## Ta3Nb2 [I4/mmm]
r²SCAN results
σ_abs/V for a small spherical nanoparticle in water at λ = 400–700 nm: 16 μm²/μm³
σ_abs/V for a small spherical nanoparticle in water at λ = 700–1350 nm: 4.1 μm²/μm³

## Ta3VS6 [P6322]
r²SCAN results
average volume per atom: 18 Å3/atom

## BaCaSn [Pnma]
r²SCAN results
C11: 53.7 GPa
C12: 16.1 GPa
C13: 17.3 GPa
C22: 57.5 GPa
C23: 22.8 GPa
C33: 44.4 GPa

## BaSrIr2N2 [P-4m2]
r²SCAN results
modulus of the strontium nuclear quadrupole coupling e²Qq/h: 31.4 MHz
max. NQR freq. (Sr): 5.24 MHz
electric field gradient Vzz at N: -4.67 ×10²¹ V/m²
asymmetry parameter η of the N EFG tensor: 0.04
modulus of the nitrogen nuclear quadrupole coupling e²Qq/h: 2.31 MHz
max. NQR freq. (N): 1.75 MHz

## CsRbGeSeS2 [C2/m]
r2SCAN+rVV10 results
effective electron mass at 18° to the a* axis: 0.94 m_e
electron effective mass along b: 1.5 m_e
effective mass mn* for electrons 18° away from the c axis: 3.5 m_e

## La2Cu6P5 [I4/mmm]
r²SCAN results
heat of formation: -0.7 eV per atom

## CsNb6S8 [P-3]
r²SCAN results
heat of formation: -1.4 eV per atom

## K2Li2ZrO4 [C2/m]
r²SCAN results
band gap Eg neglecting spin-orbit coupling (r2SCAN): 4.28 eV

## RhCuGe2 [Pmc21]
r²SCAN results
orbital-resolved DOS at EF for Rh 4d (eV⁻¹ per Rh atom): 0.37
orbital-resolved DOS at EF for Cu 3d (eV⁻¹ per Cu atom): 0.10
orbital-resolved DOS at EF for Ge 4s (eV⁻¹ per Ge atom): 0.063
orbital-resolved DOS at EF for Ge 4p (eV⁻¹ per Ge atom): 0.23

## Rb2Pu3AsO12 [P1]
r2SCAN shifted to the HSE06 gap results
long-wavelength limit of the optical refractive index n∞: 2.07
high-frequency dielectric constant: 4.29
index of refraction at 589 nm: 2.29
long-wavelength Δn: 0.144
birefringence at 589 nm: 0.344
direct optical absorption onset E_onset at 1 μm⁻¹: 2.18 eV

## Pt4AlSi [P4/mmm]
r²SCAN results
dNN(Pt–Si): 2.46 Å
dNN(Pt–Al): 2.50 Å

## Ba4Cr2NbS9 [P321]
r²SCAN results
me*: 2.80 m_e

## MoCr2Ga [Ama2]
r²SCAN results
remark: metallic, and in good metals electrons carry most of the heat
ratio of bulk to shear moduli (K/G): 1.29
longitudinal speed of sound: 5.72 km s⁻¹
transverse acoustic velocity: 3.53 km s⁻¹
Debye-averaged speed of sound: 3.90 km s⁻¹
Debye temperature: 484 K
amorphous limit of the lattice thermal conductivity: 1.2 W/m·K

## C8H2Ag5N5O9 [P-1]
r2SCAN+rVV10 results
mean Ag Bader volume: 18.7 Å³
mean C Bader volume: 10.3 Å³
mean O Bader volume: 13.4 Å³
mean N Bader volume: 7.8 Å³
mean H Bader volume: 4.9 Å³

## MnVWO6 [P-1]
r2SCAN+U results
theoretical energy band gap: 1.3 eV

## TaFeNiRu [Pmmm]
r²SCAN results
orbital-resolved DOS at EF for Ta 5d (eV⁻¹ per Ta atom): 0.28
orbital-resolved DOS at EF for Fe 3d (eV⁻¹ per Fe atom): 0.65
orbital-resolved DOS at EF for Ni 3d (eV⁻¹ per Ni atom): 0.32
orbital-resolved DOS at EF for Ru 4d (eV⁻¹ per Ru atom): 0.41